Simulation summary

Mn3Ir, (0001) film, about 8 Å thick / WC / density of states within about 0.2 eV of the Fermi energy: 1.197 states/eV per atom
2H-NbS2 (P63/mmc), sheet, 1 layer / rev-vdW-DF2 / cleaving energy: 0.5 J m-2
HfSTe (No. 2) / PBE+D3(BJ) (remark: doubtful: it relaxed to a cell whose proportions differ from the given one's by over 8%) / volume per atom: 26 Å3/atom
AuIn4 (No. 12), (100) surface plane, d_slab = 9.1 Å / AM05 / density of states within about 0.2 eV of the Fermi energy: 0.305 states/eV per atom
Ga2InPAs2 (No. 119), (100) surface plane, d_slab = 4.0 Å / PBE+D3(BJ) / VBM depth below vacuum: 4.9 eV
ScTaO4 (No. 109), (110) surface plane, d_slab = 7.1 Å / DFT (PBEsol) / surface formation energy: 1.2 J m-2
CoNi2Al3 (No. 65), (010) surface plane, d_slab = 18.4 Å / DFT (PBE) / net spin moment: 0.0 Bohr magnetons per atom
layered LiCoO2 (No. 166), (11-20) surface plane, d_slab = 8.5 Å / DFT (PBE) / surface formation energy: 2.1 J m-2
GeBi3SbSe7 (No. 156), neutral Ge on the Se site (Ge_Se) (site 7 of 7), 36 atoms per supercell, pure elements as reference / DFT-LDA (remark: doubtful: it includes the strain energy of another functional's geometry) / defect formation energy: 2.0 eV
Au2Ag, (0001)-cut slab, ~14 Å thick ({111} of the parent cubic lattice), outermost Au replaced by Li / DFT-LDA / theoretical bandgap energy: 0.0 eV
Mo3Te2Se4, ultrathin sheet / DFT (PBEsol) / VBM depth below vacuum: 5.1 eV
Heusler ScCu2In (Fm-3m), (110) surface, 6.7 Å film / PET-MAD-S 1.6 (machine-learned potential) / surface formation energy: 1.4 J m-2